Computed values

When a Si₂Ge≡Ge• centre near the SiO$_2$/relaxed Si$_{0.5}$Ge$_{0.5}$(001) interface (0.5 Å into the Si0.5Ge0.5 from interface 2, total charge 0, reaction: Ge• + H2 → Ge-H + H) is calculated with r2SCAN (remark: one path at one site in one model; the released atom ends up bonded, not free; more than one step, with one saddle converged; only H's modes are counted; the same calculation in HSE06 missed its lab check), the zero-point correction to the forward barrier (with hydrogen) is -0.082 eV, the zero-point correction to the forward barrier (with deuterium) is -0.058 eV, the zero-point correction to the reverse barrier (with hydrogen) is -0.184 eV, the zero-point correction to the reverse barrier (with deuterium) is -0.130 eV, the zero-point correction to the reaction energy (with hydrogen) is 0.101 eV and the zero-point correction to the reaction energy (with deuterium) is 0.072 eV.